formula, method, remark, thermodynamic threshold (T = 0 K) [eV]
gas-phase dissociative electron attachment e⁻ + BMe2(NH3) → BMe2⁻ + NH3, PBE0-D3(BJ)//ωB97X-D3(BJ), not checked against measurements, 1.01